DFT results

gaseous GeMe3F⁺, doublet, cation of: fluorotrimethylgermane; ωB97X-D3(BJ); widest C–Ge–F angle: 111 °